{"compound": "F-43m InSb host with tin incorporated at 3.12% of the antimony lattice positions (4.5×10²⁰ cm⁻³)", "system": "neutral dopant repeated periodically, cell clamped at the dopant-free r2SCAN+rVV10 lattice, SO coupling ignored", "method": "TASK on r²SCAN geometries", "remark": "the same calculation in HSE06 missed its lab check", "computed change in the band gap (undoped host with as many holes in jellium) [eV]": 0.003, "rise of the absorption edge (undoped host with as many holes in jellium) [eV]": 0.410, "optical effective mass (undoped host with as many holes in jellium) [m_e]": 0.364, "unscreened plasma energy (undoped host with as many holes in jellium) [eV]": 1.31}
{"compound": "Si₃Ge (P-4m2) doped with arsenic to 3.8×10²⁰ cm⁻³ (1.04% of the silicon sites)", "system": "chemically ordered alloy, neutral supercell dopants, site coordinated by 2 Si + 2 Ge, host r2SCAN lattice constants, mm2 site symmetry, SOC neglected", "method": "HSE06 on r²SCAN geometries", "remark": "this method missed its lab check; another form is close in energy, and other methods may prefer it", "computed change in the band gap (undoped host with as many electrons in jellium) [eV]": -0.017}
{"compound": "ZnO (P63mc) with Ti on 6.25% of the Zn sites (2.6×10²¹ cm⁻³)", "system": "periodic array of neutral dopants, at the undoped r2SCAN lattice, site symmetry m, no spin-orbit coupling", "method": "r2SCAN meta-GGA", "remark": "the same calculation in HSE06 missed its lab check; another form is close in energy, and other methods may prefer it", "computed change in the band gap (undoped host with as many electrons in jellium) [eV]": -0.057, "rise of the absorption edge (undoped host with as many electrons in jellium) [eV]": 1.958, "optical effective mass (undoped host with as many electrons in jellium) [m_e]": 0.583, "unscreened plasma energy (undoped host with as many electrons in jellium) [eV]": 2.50}
{"compound": "F-43m ZnTe host with lithium incorporated at 1.56% of the zinc lattice positions (2.8×10²⁰ cm⁻³)", "system": "neutral dopant repeated periodically, cell clamped at the dopant-free r2SCAN+rVV10 lattice, SO coupling ignored", "method": "r2SCAN meta-GGA", "remark": "the same calculation in HSE06 missed its lab check", "computed change in the band gap (undoped host with as many holes in jellium) [eV]": 0.005, "rise of the absorption edge (undoped host with as many holes in jellium) [eV]": 0.203, "optical effective mass (undoped host with as many holes in jellium) [m_e]": 0.510, "unscreened plasma energy (undoped host with as many holes in jellium) [eV]": 0.867}
{"compound": "Cl-substituted 2H-WSe₂ (P63/mmc, 6.25% of the Se sublattice, 2.0×10²¹ dopants/cm³)", "system": "bulk layered structure, periodically repeated neutral impurities, r2SCAN+rVV10 lattice of the pure host, spin-orbit coupling not included", "method": "HSE06 on r²SCAN+rVV10 geometries", "remark": "this method missed its lab check", "computed change in the band gap (undoped host with as many electrons in jellium) [eV]": -0.047}
{"compound": "2H-WSe₂ (P63/mmc) with a substitutional P_Se density of 6.7×10²⁰ cm⁻³ (2.08% of the Se sublattice)", "system": "bulk layered structure, periodically repeated neutral impurities, r2SCAN+rVV10 lattice of the pure host, spin-orbit coupling not included", "method": "TASK on r²SCAN+rVV10 geometries", "remark": "the same calculation in HSE06 missed its lab check", "computed change in the band gap (undoped host with as many holes in jellium) [eV]": 0.004}
{"compound": "Zn₂SnO₄ (P₄₁₂₂) doped with 1.5×10^21 cm^-3 In on Zn sites (6.25% substitution)", "system": "dopants: neutral and periodic, site neighbors: 6 O, lattice: undoped r2SCAN, site symmetry: 2, SOC: off", "method": "LAK on r²SCAN geometries", "remark": "the same calculation in HSE06 missed its lab check; another form is close in energy, and other methods may prefer it", "computed change in the band gap (undoped host with as many electrons in jellium) [eV]": -0.008, "rise of the absorption edge (undoped host with as many electrons in jellium) [eV]": 1.353, "optical effective mass (undoped host with as many electrons in jellium) [m_e]": 0.465, "unscreened plasma energy (undoped host with as many electrons in jellium) [eV]": 2.14}
{"compound": "InAlP₂ (space group P-4m2) with 12.5% of the In atoms replaced by Zn (1.4×10²¹ cm⁻³)", "system": "non-SOC calculation, ordered alloy host at its undoped r2SCAN lattice constants, periodic neutral impurity array", "method": "HSE06 on r²SCAN geometries", "remark": "this method missed its lab check", "computed change in the band gap (undoped host with as many holes in jellium) [eV]": 0.011, "optical effective mass (undoped host with as many holes in jellium) [m_e]": 0.664, "unscreened plasma energy (undoped host with as many holes in jellium) [eV]": 1.68}
{"compound": "Cl-doped anatase TiO₂ (I41/amd) with 1.56% of the O sites substituted (9.1×10²⁰ cm⁻³)", "system": "q = 0 dopants in a periodic supercell, undoped-host r2SCAN lattice parameters, site symmetry C_s, scalar-relativistic", "method": "LAK on r²SCAN geometries", "remark": "the same calculation in HSE06 missed its lab check; another form is close in energy, and other methods may prefer it", "computed change in the band gap (undoped host with as many electrons in jellium) [eV]": 0.041, "optical effective mass (undoped host with as many electrons in jellium) [m_e]": 0.906, "unscreened plasma energy (undoped host with as many electrons in jellium) [eV]": 1.18}